Computed values

DFT-HSE06 gives ordered Ta0.375Nb0.625 [P4/mmm] a calculated bandgap of 0.00 eV.
B3PW91 predicts that CaTiSnO5 [C2/c] has a calculated bandgap of 4.14 eV.
DFT-HSE06 predicts that C3 Ge1 Sn1 V3 [Amm2] has a calculated bandgap of 0.00 eV.
PBEsol+SOC gives Fe6 Pb1 Si1 [P4/mmm] a calculated bandgap of 0.00 eV.
In the lab, CuTlTe2 (phase not stated) shows a band gap of 0.9 eV. rev-vdW-DF2 predicts that chalcopyrite CuTlTe2 has a calculated bandgap of 0.00 eV.
MS-B86bl predicts that CuAl2-type In2Cu has a calculated bandgap of 0.00 eV.
DFT (LDA) predicts that Li2LaAlO4 [I-42m] has a calculated bandgap of 4.55 eV.
DFT-HSE06 gives SrNiAgSi2 [F222] a calculated bandgap of 0.00 eV.
DFT-HSE06 gives Al3 As2 Bi1 Ga1 Sb1 [Cm] a calculated bandgap of 0.66 eV.
In experiments on AlPO4 (phase not stated), the optical gap is 8.1 eV. GLLB-SC gives CrVO4-type AlPO4 a calculated bandgap of 9.06 eV.
r2SCAN+rVV10 gives Rb2SeSO5 [P1] a calculated bandgap of 4.15 eV.
DFT-PBEsol predicts that K2 La1 O4 Y1 [P2/m] (+1.12% shear strain between [010] and [001]) has a calculated bandgap of 3.51 eV.
DFT (LDA) predicts that Au1 Hf4 Ir1 [P4/mmm] (+2% uniaxial strain along [001]) has a calculated bandgap of 0.00 eV.
DD-RSH-CAM predicts that F2 O3 Sr4 [C2/m] has a calculated bandgap of 7.09 eV.
DFT-PBEsol predicts that Ga3NP2 [Imm2] (+0.8% biaxial strain in the (001) plane) has a calculated bandgap of 0.31 eV.
rMS-RPBEl gives Cu1 O2 S1 Si1 [Pmc21] (at 1 GPa) a calculated bandgap of 0.00 eV.